the third transition state in the aqueous cleavage of the Si-O bond of Si(OSiH3)2(O⁻)-OSiH3 (a cluster model of SiO2 in an alkali) by HF with H3O⁺ (3 further explicit waters, etchant at 1 mol/L, its parts already together, associative path; at this point: Si-O breaks) was studied in ωB97M-V/SMD//B3LYP-D4, where its Wiberg index of the scissile Si–O bond to the leaving group equals 0.19, its partial charge on the central Si from IAO population analysis equals 1.94 e and its IAO charge q(O) of the leaving atom equals -0.87 e.
the third transition state of the Si-O bond rupture mechanism in the wet etching of SiO2 by aqueous HF2⁻ (cluster model SiF3-OSi(OH)3) (2 further explicit waters, etchant at 1 mol/L, associative path; at this point: H transfer) was studied in ωB97M-V/SMD//B3LYP-D4, where its Wiberg index of the scissile Si–O bond to the leaving group equals 0.44, its partial charge on the central Si from IAO population analysis equals 2.00 e and its IAO charge q(O) of the leaving atom equals -0.94 e.
Within ωB97M-V/SMD//B3LYP-D4, the second transition state in the aqueous cleavage of the Si-O bond of Si(CH3)(OH)2-OSiH3 (a cluster model of a low-k organosilicate) by acetic acid (3 further explicit waters, etchant at 1 mol/L, associative path; at this point: Si-O breaks) is found to have a Wiberg index of the scissile Si–O bond to the leaving group of 0.15, a partial charge on the central Si from IAO population analysis of 1.81 e and an IAO charge q(O) of the leaving atom of -0.88 e.
Within ωB97M-V/SMD//B3LYP-D4, the second transition state in the aqueous cleavage of the Si-O bond of SiH(GeH3)2-OH (a cluster model of SiGe) by acid hydrolysis with H3O⁺ (3 further explicit waters, etchant at 1 mol/L, associative path; at this point: Si-O breaks and H transfer) is found to have a Wiberg index of the scissile Si–O bond to the leaving group of 0.18, a partial charge on the central Si from IAO population analysis of 0.68 e and an IAO charge q(O) of the leaving atom of -0.74 e.